When GeS [F-43m] is calculated with PET-OMat-S (machine-learned potential) (remark: doubtful: it includes the strain energy of another functional's geometry), the energy per atom referenced to the Pnma structure is 270.6 meV per atom. We ran SevenNet-0 (machine-learned potential) on In2O3 [Pbcn] and found that its energy per atom referenced to the Pnma structure is -159.6 meV per atom. We ran LDA on cubic perovskite potassium tantalate (initially R3c) and found that its energy per atom referenced to the Pnma structure is -299.9 meV per atom. When cubic tin monosulfide [#216] is calculated with r²SCAN (remark: doubtful: it includes the strain energy of another functional's geometry), the energy per atom referenced to the Pnma structure is 391.1 meV per atom. We ran r2SCAN+rVV10 on cubic YNi [#221] (remark: doubtful: it includes the strain energy of another functional's geometry) and found that its energy per atom referenced to the Pnma structure is 55.62 meV per atom. We ran PET-MAD-S 1.6 (machine-learned potential) on Ni2In-type calcium hydride [#194] and found that its energy per atom referenced to the Pnma structure is 58.42 meV per atom. We ran PBE+U on anatase titanium dioxide [#141] (remark: doubtful: it includes the strain energy of another functional's geometry) and found that its energy per atom referenced to the Pnma structure is -39.23 meV per atom. When NiSi [Pmmn] is calculated with MACE-MPA-0 (machine-learned potential) (remark: doubtful: it relaxed to a cell whose proportions differ from the given one's by over 8%), the energy per atom referenced to the Pnma structure is 50.74 meV per atom. When hexagonal zirconium monosilicide [#194] is calculated with PET-MAD-S 1.6 (machine-learned potential), the energy per atom referenced to the Pnma structure is 716.7 meV per atom. When orthorhombic HAlO2 [#59] is calculated with PBEsol+D3(BJ), the energy per atom referenced to the Pnma structure is 77.12 meV per atom. We ran GGA-PBE on tetragonal calcium fluoride [#123] and found that its energy per atom referenced to the Pnma structure is 188.1 meV per atom. When monoclinic antimony(III) oxyfluoride [#14] is calculated with GGA-PBEsol (remark: doubtful: it includes the strain energy of another functional's geometry), the energy per atom referenced to the Pnma structure is 43.44 meV per atom.